Simulation summary

r²SCAN+SOC predicts that CrIrGa in P3m1, #156 has a mean density of states in a window of roughly ±0.2 eV centred on E_F of 0.563 states/eV per atom, a largest single-site spin moment (m_max) of 3.399 μ_B and a maximum absolute local orbital moment of 0.061 μ_B.
r2SCAN meta-GGA predicts that Ta2Se3 in P21/m (+1.5% biaxial strain in the (001) plane) has a mean density of states in a window of roughly ±0.2 eV centred on E_F of 0.393 states/eV per atom, a strain energy of 2.901 meV per atom and an avg. in-plane stress (+ = tension) of 1.530 GPa.
DFT (PBEsol) predicts that Bi5As4Te in Immm, #71 has a mean density of states in a window of roughly ±0.2 eV centred on E_F of 0.370 states/eV per atom.
BLYP gives Pt2Al3 in P-3m1, #164 (uniaxially strained by -2% along [11-20]) a mean density of states in a window of roughly ±0.2 eV centred on E_F of 0.172 states/eV per atom.